formula; system; functional; remark; isotropic ⁷³Ge hyperfine constant [MHz]; b(⁷³Ge) (hyperfine tensor with A∥ = a + 2b) [MHz]
hexagonal GeO₂; N-H pair (N(O)–Hᵢ), charge +1, spin 1/2, about C1 symmetry, nucleus: Ge with 3 O at 1.71 to 1.73 Å and 1 N at 1.91 Å, 1.91 Å from the atom with the most spin, mean of 2 alike; DD-PBE0 on HSE06 geometries; the isotropic part lacks core polarization; 13.6; 0.67